Relaxed structures from a DFT study of In at the Σ7 (321)[-111] symmetric tilt grain boundary in fcc Cu

They can include metastable forms and reference structures, such as a clean host or a free molecule. Learned potentials proposed many of the starting structures, and made any amorphous part.

A periodic cell (Cu199In), relaxed in r2SCAN with the first 32 atoms held:
200
Lattice="8.2576 -3.8621 0 8.2576 7.7243 0 0 0 24.3917" pbc="T T T"
Cu 5.228 -0.902 0.662
Cu 3.164 2.96 0.662
Cu 9.357 2.96 0.662
Cu 7.293 6.822 0.662
Cu 3.298 0.558 1.048
Cu 9.491 0.558 1.048
Cu 7.427 4.42 1.048
Cu 13.62 4.42 1.048
Cu 9.492 -2.159 1.667
Cu 7.427 1.703 1.667
Cu 13.621 1.704 1.667
Cu 11.556 5.566 1.667
Cu 7.43 -0.774 1.836
Cu 5.365 3.088 1.836
Cu 11.559 3.088 1.836
Cu 9.494 6.95 1.836
Cu 4.968 -0.919 22.712
Cu 11.162 -0.919 22.712
Cu 9.097 2.943 22.712
Cu 15.29 2.943 22.712
Cu 6.919 -2.384 23.582
Cu 4.854 1.478 23.582
Cu 11.048 1.478 23.582
Cu 8.983 5.34 23.582
Cu 0.879 0.191 23.867
Cu 7.073 0.191 23.867
Cu 5.008 4.053 23.867
Cu 11.202 4.053 23.867
Cu 2.865 -1.233 23.986
Cu 9.059 -1.233 23.986
Cu 6.994 2.629 23.986
Cu 13.188 2.629 23.986
Cu 7.428 -3.178 2.493
Cu 5.363 0.684 2.493
Cu 11.556 0.683 2.493
Cu 9.491 4.548 2.491
Cu 5.38 -1.777 3.002
Cu 3.316 2.083 3.005
Cu 9.509 2.083 3
Cu 7.444 5.946 3.002
Cu 3.28 -0.41 3.412
Cu 9.473 -0.412 3.41
Cu 7.407 3.451 3.408
Cu 13.602 3.451 3.41
Cu 1.228 0.921 3.945
Cu 7.421 0.919 3.94
Cu 5.355 4.779 3.943
Cu 11.549 4.783 3.941
Cu 7.429 -1.53 4.371
Cu 5.363 2.33 4.373
Cu 11.558 2.332 4.369
Cu 9.493 6.196 4.37
Cu 5.345 -0.139 4.881
Cu 11.538 -0.142 4.882
Cu 9.473 3.722 4.875
Cu 15.667 3.722 4.88
Cu 3.286 1.233 5.369
Cu 9.48 1.235 5.355
Cu 7.414 5.094 5.356
Cu 13.609 5.096 5.356
Cu 3.281 -1.252 5.806
Cu 9.473 -1.251 5.806
Cu 7.408 2.609 5.8
Cu 13.603 2.608 5.801
Cu 1.218 0.113 6.307
Cu 7.41 0.117 6.299
Cu 5.344 3.971 6.305
Cu 11.54 3.977 6.297
Cu 7.402 -2.352 6.787
Cu 5.336 1.508 6.799
Cu 11.534 1.509 6.786
Cu 9.466 5.37 6.78
Cu 9.469 2.907 7.245
Cu 7.405 6.761 7.25
Cu 5.34 -0.958 7.251
Cu 3.276 2.905 7.259
Cu 9.474 0.408 7.73
Cu 7.4 4.263 7.732
Cu 13.596 4.258 7.73
Cu 3.277 0.39 7.756
Cu 9.46 -2.096 8.174
Cu 7.399 1.779 8.168
Cu 13.591 1.769 8.173
Cu 11.514 5.629 8.174
Cu 7.401 -0.703 8.685
Cu 5.341 3.145 8.71
Cu 11.53 3.145 8.685
Cu 9.465 6.993 8.697
Cu 7.37 -3.171 9.211
Cu 11.518 0.721 9.239
Cu 9.414 4.568 9.219
Cu 5.307 0.706 9.251
Cu 5.314 -1.771 9.569
Cu 3.292 2.103 9.585
Cu 9.483 2.114 9.588
Cu 7.404 5.968 9.597
Cu 3.248 -0.51 10.143
Cu 9.496 -0.47 10.067
Cu 7.385 3.392 10.1
Cu 13.565 3.369 10.098
Cu 1.203 0.887 10.5
Cu 7.38 1.001 10.501
Cu 5.316 4.802 10.517
Cu 11.436 4.764 10.497
Cu 5.448 2.419 11.434
Cu 11.647 2.407 11.444
Cu 9.553 6.244 11.441
In 7.49 -1.456 11.562
Cu 11.499 -0.158 11.678
Cu 5.205 -0.138 11.708
Cu 15.55 3.617 11.719
Cu 9.394 3.66 11.68
Cu 9.492 1.222 11.775
Cu 3.261 1.274 11.773
Cu 7.415 5.074 11.781
Cu 13.452 5.074 11.759
Cu 1.016 0.856 12.895
Cu 7.167 0.936 12.884
Cu 11.265 4.723 12.874
Cu 5.122 4.752 12.872
Cu 2.974 -0.578 13.223
Cu 7.079 3.312 13.282
Cu 13.263 3.297 13.281
Cu 9.213 -0.502 13.364
Cu 5.017 -1.74 13.882
Cu 2.974 2.138 13.888
Cu 9.15 2.138 13.88
Cu 7.075 5.991 13.881
Cu 7.073 -3.135 14.116
Cu 5.005 0.744 14.096
Cu 11.226 0.77 14.081
Cu 9.121 4.606 14.08
Cu 7.081 -0.693 14.723
Cu 5.019 3.168 14.719
Cu 11.201 3.168 14.731
Cu 9.145 7.009 14.717
Cu 9.122 -2.1 15.235
Cu 7.055 1.772 15.232
Cu 13.25 1.77 15.232
Cu 11.18 5.629 15.212
Cu 2.95 0.393 15.624
Cu 7.082 4.265 15.648
Cu 13.273 4.263 15.648
Cu 9.146 0.418 15.671
Cu 5.003 -0.933 16.161
Cu 11.194 -0.926 16.161
Cu 9.131 2.935 16.168
Cu 15.327 2.929 16.166
Cu 7.055 -2.339 16.603
Cu 4.986 1.522 16.595
Cu 11.189 1.527 16.606
Cu 9.123 5.382 16.6
Cu 0.874 0.131 17.105
Cu 7.064 0.135 17.11
Cu 5.002 3.995 17.108
Cu 11.197 4 17.108
Cu 2.93 -1.237 17.579
Cu 9.121 -1.237 17.59
Cu 7.057 2.624 17.588
Cu 13.254 2.626 17.589
Cu 2.928 1.248 18.02
Cu 9.123 1.253 18.038
Cu 7.06 5.111 18.029
Cu 13.252 5.113 18.032
Cu 4.986 -0.116 18.526
Cu 11.18 -0.115 18.527
Cu 9.116 3.747 18.531
Cu 15.31 3.746 18.529
Cu 7.056 -1.509 19.016
Cu 4.99 2.352 19.012
Cu 11.186 2.355 19.017
Cu 9.122 6.215 19.013
Cu 9.113 -2.905 19.474
Cu 7.047 0.957 19.477
Cu 13.242 0.957 19.475
Cu 11.178 4.822 19.475
Cu 2.915 -0.394 19.961
Cu 9.108 -0.394 19.967
Cu 7.043 3.467 19.965
Cu 13.237 3.469 19.966
Cu 4.984 -1.768 20.393
Cu 2.92 2.093 20.389
Cu 9.113 2.094 20.395
Cu 7.049 5.955 20.392
Cu 7.035 -3.138 20.921
Cu 4.969 0.724 20.919
Cu 11.164 0.724 20.919
Cu 9.099 4.587 20.92
Cu 7.058 -0.704 21.458
Cu 4.993 3.159 21.455
Cu 11.187 3.159 21.457
Cu 9.123 7.02 21.457
Cu 9.087 -2.096 21.799
Cu 7.021 1.766 21.8
Cu 13.215 1.766 21.799
Cu 11.151 5.629 21.799
Cu 2.906 0.501 22.333
Cu 9.099 0.501 22.336
Cu 7.034 4.363 22.334
Cu 13.228 4.363 22.335

A periodic cell (Cu199In), relaxed in r2SCAN with the first 32 atoms held:
200
Lattice="8.2576 -3.8621 0 8.2576 7.7243 0 0 0 24.3917" pbc="T T T"
Cu 5.228 -0.902 0.662
Cu 3.164 2.96 0.662
Cu 9.357 2.96 0.662
Cu 7.293 6.822 0.662
Cu 3.298 0.558 1.048
Cu 9.491 0.558 1.048
Cu 7.427 4.42 1.048
Cu 13.62 4.42 1.048
Cu 9.492 -2.159 1.667
Cu 7.427 1.703 1.667
Cu 13.621 1.704 1.667
Cu 11.556 5.566 1.667
Cu 7.43 -0.774 1.836
Cu 5.365 3.088 1.836
Cu 11.559 3.088 1.836
Cu 9.494 6.95 1.836
Cu 4.968 -0.919 22.712
Cu 11.162 -0.919 22.712
Cu 9.097 2.943 22.712
Cu 15.29 2.943 22.712
Cu 6.919 -2.384 23.582
Cu 4.854 1.478 23.582
Cu 11.048 1.478 23.582
Cu 8.983 5.34 23.582
Cu 0.879 0.191 23.867
Cu 7.073 0.191 23.867
Cu 5.008 4.053 23.867
Cu 11.202 4.053 23.867
Cu 2.865 -1.233 23.986
Cu 9.059 -1.233 23.986
Cu 6.994 2.629 23.986
Cu 13.188 2.629 23.986
Cu 7.429 -3.179 2.491
Cu 5.365 0.685 2.492
Cu 11.56 0.683 2.492
Cu 9.494 4.546 2.49
Cu 5.382 -1.779 3
Cu 3.32 2.084 3.001
Cu 9.514 2.084 2.999
Cu 7.448 5.941 3.003
Cu 3.283 -0.412 3.406
Cu 9.479 -0.412 3.407
Cu 7.415 3.449 3.412
Cu 13.608 3.449 3.408
Cu 1.232 0.915 3.938
Cu 7.427 0.919 3.94
Cu 5.365 4.779 3.945
Cu 11.556 4.778 3.937
Cu 7.435 -1.532 4.365
Cu 5.373 2.332 4.375
Cu 11.568 2.331 4.367
Cu 9.499 6.189 4.368
Cu 5.352 -0.141 4.876
Cu 11.55 -0.141 4.879
Cu 9.485 3.721 4.878
Cu 15.676 3.715 4.877
Cu 9.491 1.233 5.35
Cu 3.296 1.231 5.353
Cu 7.427 5.09 5.368
Cu 13.618 5.09 5.352
Cu 3.289 -1.259 5.792
Cu 9.485 -1.257 5.793
Cu 7.424 2.608 5.809
Cu 13.619 2.606 5.804
Cu 1.226 0.106 6.296
Cu 7.42 0.112 6.293
Cu 5.363 3.972 6.314
Cu 11.556 3.974 6.298
Cu 7.415 -2.362 6.775
Cu 5.353 1.506 6.79
Cu 11.551 1.513 6.777
Cu 9.481 5.367 6.792
Cu 5.348 -0.969 7.238
Cu 3.293 2.896 7.246
Cu 9.491 2.906 7.247
Cu 7.424 6.761 7.257
Cu 3.284 0.387 7.714
Cu 9.484 0.397 7.71
Cu 13.622 4.256 7.735
Cu 7.427 4.251 7.761
Cu 9.468 -2.098 8.158
Cu 7.415 1.766 8.177
Cu 13.618 1.768 8.177
Cu 11.543 5.625 8.161
Cu 7.4 -0.73 8.662
Cu 5.365 3.132 8.722
Cu 11.562 3.151 8.699
Cu 9.487 7.008 8.699
Cu 7.4 -3.152 9.24
Cu 5.307 0.688 9.209
Cu 11.54 0.712 9.174
Cu 9.468 4.574 9.242
Cu 5.369 -1.774 9.583
Cu 3.278 2.058 9.565
Cu 9.506 2.103 9.563
Cu 7.446 5.965 9.595
Cu 9.411 -0.467 10.049
Cu 3.281 -0.506 10.075
Cu 13.616 3.371 10.106
Cu 7.435 3.351 10.154
Cu 1.208 0.939 10.512
Cu 7.344 0.884 10.482
Cu 5.384 4.805 10.519
Cu 11.541 4.811 10.507
Cu 7.542 -1.476 11.433
Cu 5.503 2.32 11.372
Cu 11.647 2.479 11.394
Cu 9.62 6.288 11.41
Cu 5.313 -0.234 11.66
In 11.449 -0.185 11.741
Cu 9.454 3.722 11.668
Cu 15.641 3.684 11.671
Cu 3.328 1.118 11.796
Cu 9.333 1.31 11.754
Cu 7.479 5.121 11.794
Cu 13.643 5.075 11.778
Cu 0.975 0.901 12.873
Cu 7.135 0.871 12.863
Cu 11.314 4.749 12.866
Cu 5.198 4.819 12.91
Cu 7.095 3.279 13.209
Cu 2.9 -0.589 13.313
Cu 9.106 -0.52 13.307
Cu 13.264 3.33 13.293
Cu 4.99 -1.724 13.869
Cu 2.907 2.085 13.92
Cu 9.14 2.134 13.897
Cu 7.091 6.045 13.882
Cu 7.058 -3.079 14.056
Cu 4.972 0.738 14.059
Cu 9.127 4.628 14.052
Cu 11.198 0.746 14.22
Cu 7.042 -0.687 14.727
Cu 4.999 3.161 14.696
Cu 11.192 3.175 14.726
Cu 9.121 7.047 14.737
Cu 9.085 -2.085 15.239
Cu 7.029 1.775 15.203
Cu 13.247 1.789 15.243
Cu 11.162 5.621 15.236
Cu 7.069 4.267 15.601
Cu 13.264 4.278 15.646
Cu 2.932 0.39 15.668
Cu 9.116 0.409 15.669
Cu 4.982 -0.931 16.162
Cu 11.176 -0.935 16.185
Cu 9.116 2.941 16.164
Cu 15.311 2.946 16.168
Cu 7.038 -2.331 16.607
Cu 4.975 1.524 16.584
Cu 11.171 1.535 16.628
Cu 9.101 5.387 16.593
Cu 0.857 0.139 17.118
Cu 7.046 0.143 17.107
Cu 4.99 3.998 17.095
Cu 11.183 4 17.115
Cu 2.913 -1.239 17.593
Cu 9.105 -1.233 17.599
Cu 7.045 2.63 17.568
Cu 13.241 2.634 17.594
Cu 2.917 1.25 18.038
Cu 9.107 1.256 18.039
Cu 7.045 5.112 18.014
Cu 13.24 5.116 18.034
Cu 4.974 -0.113 18.525
Cu 11.169 -0.112 18.537
Cu 9.104 3.75 18.527
Cu 15.298 3.751 18.533
Cu 7.044 -1.503 19.019
Cu 4.983 2.356 19.004
Cu 11.175 2.358 19.025
Cu 9.107 6.215 19.014
Cu 9.103 -2.903 19.482
Cu 7.037 0.963 19.473
Cu 13.233 0.96 19.47
Cu 11.168 4.822 19.48
Cu 2.905 -0.394 19.968
Cu 9.099 -0.391 19.972
Cu 7.035 3.47 19.956
Cu 13.229 3.471 19.97
Cu 4.976 -1.765 20.394
Cu 2.914 2.095 20.394
Cu 9.104 2.096 20.396
Cu 7.04 5.955 20.388
Cu 7.028 -3.135 20.923
Cu 4.964 0.726 20.918
Cu 11.158 0.727 20.925
Cu 9.092 4.587 20.92
Cu 7.054 -0.701 21.458
Cu 4.99 3.16 21.451
Cu 11.183 3.16 21.46
Cu 9.117 7.021 21.457
Cu 9.082 -2.096 21.803
Cu 7.017 1.768 21.799
Cu 13.212 1.766 21.799
Cu 11.145 5.628 21.802
Cu 2.903 0.501 22.336
Cu 9.095 0.503 22.339
Cu 7.032 4.362 22.332
Cu 13.225 4.365 22.338

A periodic cell (Cu199In), relaxed in r2SCAN with the first 32 atoms held:
200
Lattice="8.2576 -3.8621 0 8.2576 7.7243 0 0 0 24.3917" pbc="T T T"
Cu 5.228 -0.902 0.662
Cu 3.164 2.96 0.662
Cu 9.357 2.96 0.662
Cu 7.293 6.822 0.662
Cu 3.298 0.558 1.048
Cu 9.491 0.558 1.048
Cu 7.427 4.42 1.048
Cu 13.62 4.42 1.048
Cu 9.492 -2.159 1.667
Cu 7.427 1.703 1.667
Cu 13.621 1.704 1.667
Cu 11.556 5.566 1.667
Cu 7.43 -0.774 1.836
Cu 5.365 3.088 1.836
Cu 11.559 3.088 1.836
Cu 9.494 6.95 1.836
Cu 4.968 -0.919 22.712
Cu 11.162 -0.919 22.712
Cu 9.097 2.943 22.712
Cu 15.29 2.943 22.712
Cu 6.919 -2.384 23.582
Cu 4.854 1.478 23.582
Cu 11.048 1.478 23.582
Cu 8.983 5.34 23.582
Cu 0.879 0.191 23.867
Cu 7.073 0.191 23.867
Cu 5.008 4.053 23.867
Cu 11.202 4.053 23.867
Cu 2.865 -1.233 23.986
Cu 9.059 -1.233 23.986
Cu 6.994 2.629 23.986
Cu 13.188 2.629 23.986
Cu 7.427 -3.175 2.491
Cu 5.361 0.689 2.491
Cu 11.555 0.687 2.492
Cu 9.49 4.551 2.489
Cu 5.378 -1.772 2.999
Cu 3.314 2.088 3.004
Cu 9.507 2.089 2.999
Cu 7.442 5.949 3.002
Cu 3.277 -0.404 3.409
Cu 9.472 -0.406 3.409
Cu 7.405 3.455 3.407
Cu 13.599 3.457 3.407
Cu 1.226 0.929 3.947
Cu 7.418 0.928 3.939
Cu 5.352 4.786 3.943
Cu 11.545 4.791 3.94
Cu 7.427 -1.519 4.365
Cu 5.361 2.34 4.374
Cu 11.553 2.341 4.368
Cu 9.488 6.206 4.372
Cu 5.34 -0.127 4.876
Cu 11.535 -0.13 4.882
Cu 9.468 3.735 4.87
Cu 15.664 3.731 4.876
Cu 13.603 5.108 5.349
Cu 3.283 1.247 5.367
Cu 9.477 1.245 5.353
Cu 7.409 5.102 5.358
Cu 3.274 -1.236 5.802
Cu 9.471 -1.238 5.805
Cu 7.403 2.621 5.801
Cu 13.596 2.619 5.796
Cu 1.215 0.131 6.313
Cu 7.405 0.133 6.296
Cu 5.34 3.987 6.31
Cu 11.531 3.994 6.296
Cu 7.398 -2.337 6.772
Cu 5.332 1.525 6.8
Cu 11.526 1.526 6.788
Cu 9.457 5.39 6.787
Cu 5.33 -0.939 7.241
Cu 9.462 2.927 7.231
Cu 7.398 6.775 7.24
Cu 3.271 2.924 7.261
Cu 9.465 0.421 7.731
Cu 7.395 4.269 7.742
Cu 13.586 4.276 7.715
Cu 3.274 0.419 7.752
Cu 9.454 -2.066 8.18
Cu 7.386 1.792 8.177
Cu 13.581 1.789 8.169
Cu 11.509 5.657 8.168
Cu 7.39 -0.687 8.669
Cu 5.332 3.163 8.718
Cu 11.527 3.173 8.688
Cu 9.462 7.035 8.709
Cu 7.365 -3.154 9.18
Cu 11.499 0.745 9.239
Cu 9.422 4.598 9.22
Cu 5.308 0.727 9.257
Cu 9.463 2.146 9.544
Cu 5.311 -1.748 9.56
Cu 3.273 2.125 9.594
Cu 7.4 5.982 9.573
Cu 3.248 -0.462 10.125
Cu 9.449 -0.439 10.1
Cu 7.388 3.392 10.133
Cu 13.577 3.404 10.087
Cu 1.153 0.972 10.525
Cu 7.388 0.961 10.521
Cu 5.321 4.824 10.508
Cu 11.474 4.812 10.498
Cu 7.343 -1.5 11.094
Cu 9.557 6.271 11.345
Cu 5.442 2.414 11.415
Cu 11.697 2.458 11.439
Cu 11.534 -0.133 11.638
Cu 5.263 -0.16 11.691
Cu 9.546 1.366 11.733
Cu 9.408 3.747 11.663
Cu 15.549 3.712 11.652
Cu 3.266 1.258 11.786
Cu 7.411 5.146 11.766
Cu 13.531 5.116 11.762
Cu 1.01 0.57 12.875
Cu 7.106 0.976 12.873
Cu 11.311 4.695 12.87
Cu 5.133 4.766 12.868
In 9.071 -0.755 12.968
Cu 3.037 -0.632 13.224
Cu 13.319 3.313 13.268
Cu 7.106 3.352 13.252
Cu 5.049 -1.776 13.903
Cu 2.996 2.07 13.922
Cu 9.145 2.149 13.876
Cu 7.117 6.007 13.885
Cu 7.104 -3.13 14.109
Cu 5.011 0.703 14.112
Cu 11.216 0.726 14.064
Cu 9.157 4.599 14.088
Cu 11.226 3.129 14.714
Cu 5.034 3.151 14.696
Cu 7.057 -0.686 14.757
Cu 9.178 6.96 14.805
Cu 9.134 -2.144 15.239
Cu 13.268 1.75 15.216
Cu 7.066 1.777 15.225
Cu 11.208 5.588 15.225
Cu 9.157 0.385 15.632
Cu 7.102 4.258 15.639
Cu 2.968 0.355 15.654
Cu 13.295 4.231 15.653
Cu 5.011 -0.961 16.183
Cu 11.212 -0.949 16.168
Cu 9.15 2.909 16.167
Cu 15.341 2.91 16.182
Cu 7.068 -2.356 16.612
Cu 5.003 1.505 16.593
Cu 11.2 1.497 16.59
Cu 9.14 5.345 16.634
Cu 0.885 0.115 17.136
Cu 7.079 0.129 17.116
Cu 5.02 3.977 17.098
Cu 11.214 3.969 17.109
Cu 2.939 -1.263 17.594
Cu 9.134 -1.25 17.584
Cu 7.072 2.614 17.586
Cu 13.264 2.601 17.587
Cu 2.941 1.234 18.03
Cu 9.137 1.233 18.028
Cu 7.07 5.094 18.037
Cu 13.262 5.09 18.039
Cu 4.996 -0.129 18.53
Cu 11.193 -0.13 18.527
Cu 9.128 3.724 18.538
Cu 15.316 3.731 18.539
Cu 7.065 -1.519 19.017
Cu 5.002 2.34 19.009
Cu 11.196 2.336 19.013
Cu 9.129 6.2 19.028
Cu 9.12 -2.912 19.484
Cu 7.058 0.949 19.479
Cu 13.25 0.943 19.475
Cu 11.184 4.803 19.48
Cu 2.921 -0.405 19.965
Cu 9.116 -0.404 19.964
Cu 7.05 3.456 19.968
Cu 13.242 3.454 19.969
Cu 4.989 -1.778 20.393
Cu 2.928 2.085 20.391
Cu 9.121 2.082 20.395
Cu 7.053 5.945 20.397
Cu 7.038 -3.144 20.923
Cu 4.976 0.717 20.918
Cu 11.17 0.716 20.919
Cu 9.103 4.578 20.924
Cu 7.062 -0.71 21.459
Cu 4.997 3.151 21.457
Cu 11.19 3.15 21.459
Cu 9.126 7.015 21.462
Cu 9.09 -2.1 21.802
Cu 7.025 1.76 21.802
Cu 13.217 1.759 21.802
Cu 11.153 5.623 21.801
Cu 2.909 0.499 22.334
Cu 9.102 0.498 22.335
Cu 7.036 4.36 22.337
Cu 13.229 4.361 22.336

A periodic cell (Cu199In), relaxed in r2SCAN with the first 32 atoms held:
200
Lattice="8.2576 -3.8621 0 8.2576 7.7243 0 0 0 24.3917" pbc="T T T"
Cu 5.228 -0.902 0.662
Cu 3.164 2.96 0.662
Cu 9.357 2.96 0.662
Cu 7.293 6.822 0.662
Cu 3.298 0.558 1.048
Cu 9.491 0.558 1.048
Cu 7.427 4.42 1.048
Cu 13.62 4.42 1.048
Cu 9.492 -2.159 1.667
Cu 7.427 1.703 1.667
Cu 13.621 1.704 1.667
Cu 11.556 5.566 1.667
Cu 7.43 -0.774 1.836
Cu 5.365 3.088 1.836
Cu 11.559 3.088 1.836
Cu 9.494 6.95 1.836
Cu 4.968 -0.919 22.712
Cu 11.162 -0.919 22.712
Cu 9.097 2.943 22.712
Cu 15.29 2.943 22.712
Cu 6.919 -2.384 23.582
Cu 4.854 1.478 23.582
Cu 11.048 1.478 23.582
Cu 8.983 5.34 23.582
Cu 0.879 0.191 23.867
Cu 7.073 0.191 23.867
Cu 5.008 4.053 23.867
Cu 11.202 4.053 23.867
Cu 2.865 -1.233 23.986
Cu 9.059 -1.233 23.986
Cu 6.994 2.629 23.986
Cu 13.188 2.629 23.986
Cu 7.431 -3.18 2.492
Cu 5.367 0.682 2.495
Cu 11.56 0.683 2.491
Cu 9.495 4.544 2.495
Cu 5.386 -1.781 3.002
Cu 3.322 2.08 3.002
Cu 9.514 2.081 3.002
Cu 7.45 5.941 3.003
Cu 3.288 -0.416 3.41
Cu 9.481 -0.414 3.408
Cu 7.417 3.446 3.413
Cu 13.611 3.449 3.406
Cu 1.237 0.913 3.941
Cu 7.43 0.916 3.943
Cu 5.366 4.776 3.941
Cu 11.559 4.776 3.941
Cu 7.44 -1.534 4.369
Cu 5.376 2.326 4.373
Cu 11.569 2.328 4.366
Cu 9.505 6.187 4.374
Cu 5.359 -0.147 4.881
Cu 11.552 -0.146 4.873
Cu 9.488 3.714 4.884
Cu 15.682 3.716 4.877
Cu 3.302 1.223 5.356
Cu 9.494 1.226 5.357
Cu 7.431 5.086 5.362
Cu 13.624 5.089 5.356
Cu 3.298 -1.264 5.803
Cu 9.491 -1.261 5.797
Cu 7.428 2.6 5.809
Cu 13.621 2.605 5.794
Cu 1.238 0.103 6.303
Cu 7.43 0.105 6.305
Cu 5.366 3.966 6.303
Cu 11.559 3.968 6.303
Cu 7.424 -2.362 6.782
Cu 5.361 1.495 6.791
Cu 11.552 1.503 6.774
Cu 9.488 5.358 6.795
Cu 3.299 2.89 7.236
Cu 7.431 6.758 7.246
Cu 5.364 -0.971 7.253
Cu 9.492 2.891 7.259
Cu 3.302 0.38 7.733
Cu 9.493 0.385 7.734
Cu 7.429 4.245 7.747
Cu 13.623 4.253 7.733
Cu 9.484 -2.102 8.164
Cu 7.425 1.756 8.183
Cu 13.619 1.77 8.152
Cu 11.551 5.623 8.175
Cu 7.43 -0.732 8.696
Cu 5.369 3.123 8.694
Cu 11.558 3.137 8.694
Cu 9.499 6.995 8.701
Cu 7.405 -3.167 9.22
Cu 5.339 0.69 9.235
Cu 11.544 0.696 9.181
Cu 9.468 4.555 9.241
Cu 5.373 -1.774 9.591
Cu 3.304 2.076 9.557
Cu 9.511 2.077 9.597
Cu 7.445 5.957 9.575
Cu 3.292 -0.5 10.115
Cu 9.483 -0.499 10.109
Cu 7.431 3.348 10.125
Cu 13.614 3.37 10.1
Cu 1.217 0.925 10.497
Cu 7.405 0.901 10.513
Cu 5.382 4.788 10.46
Cu 11.539 4.783 10.506
Cu 7.495 -1.506 11.316
Cu 11.652 2.374 11.303
Cu 5.473 2.369 11.353
Cu 9.606 6.255 11.376
Cu 11.562 -0.186 11.517
Cu 15.609 3.664 11.643
Cu 5.293 -0.199 11.674
Cu 9.454 3.664 11.662
Cu 3.313 1.243 11.766
Cu 9.472 1.215 11.798
Cu 7.488 5.099 11.768
Cu 13.622 5.083 11.786
Cu 0.952 0.823 12.835
Cu 5.197 4.78 12.792
Cu 7.136 0.898 12.864
Cu 11.287 4.771 12.854
Cu 8.991 -0.668 13.18
Cu 2.918 -0.556 13.24
Cu 7.027 3.303 13.209
Cu 13.206 3.306 13.263
Cu 7.058 6.058 13.844
Cu 4.965 -1.717 13.87
In 11.153 0.812 13.935
Cu 2.869 2.055 13.883
Cu 9.027 2.239 13.874
Cu 7.029 -3.073 14.024
Cu 9.098 4.684 14.016
Cu 4.958 0.748 14.055
Cu 7.008 -0.68 14.718
Cu 4.992 3.152 14.686
Cu 9.108 7.058 14.724
Cu 11.139 3.276 14.77
Cu 9.056 -2.083 15.214
Cu 6.994 1.782 15.212
Cu 13.264 1.806 15.232
Cu 11.147 5.676 15.223
Cu 9.064 0.414 15.64
Cu 7.064 4.278 15.589
Cu 13.252 4.291 15.638
Cu 2.917 0.405 15.658
Cu 15.309 2.956 16.148
Cu 4.967 -0.919 16.164
Cu 11.153 -0.938 16.17
Cu 9.09 2.946 16.178
Cu 7.024 -2.324 16.597
Cu 4.952 1.533 16.593
Cu 11.156 1.551 16.627
Cu 9.095 5.395 16.584
Cu 0.848 0.149 17.108
Cu 7.028 0.149 17.107
Cu 4.977 4.006 17.085
Cu 11.171 4.027 17.128
Cu 2.904 -1.224 17.594
Cu 9.092 -1.226 17.583
Cu 7.027 2.638 17.572
Cu 13.231 2.644 17.581
Cu 2.904 1.258 18.038
Cu 9.095 1.257 18.032
Cu 7.036 5.121 18.002
Cu 13.233 5.128 18.033
Cu 4.964 -0.104 18.529
Cu 11.159 -0.106 18.525
Cu 9.092 3.757 18.529
Cu 15.29 3.756 18.522
Cu 7.038 -1.498 19.015
Cu 4.972 2.364 19.007
Cu 11.166 2.366 19.021
Cu 9.1 6.221 19.008
Cu 9.094 -2.897 19.476
Cu 7.029 0.969 19.473
Cu 13.226 0.968 19.463
Cu 11.16 4.831 19.485
Cu 2.898 -0.388 19.969
Cu 9.093 -0.388 19.966
Cu 7.027 3.477 19.954
Cu 13.223 3.477 19.962
Cu 4.971 -1.76 20.394
Cu 2.906 2.1 20.392
Cu 9.098 2.099 20.393
Cu 7.035 5.96 20.382
Cu 7.023 -3.134 20.919
Cu 4.959 0.731 20.92
Cu 11.154 0.729 20.919
Cu 9.087 4.591 20.921
Cu 4.986 3.165 21.449
Cu 7.051 -0.698 21.455
Cu 11.18 3.162 21.458
Cu 9.113 7.024 21.453
Cu 9.078 -2.094 21.801
Cu 7.014 1.772 21.798
Cu 13.21 1.769 21.796
Cu 11.142 5.631 21.804
Cu 2.9 0.503 22.336
Cu 9.094 0.503 22.336
Cu 7.03 4.364 22.332
Cu 13.223 4.364 22.335
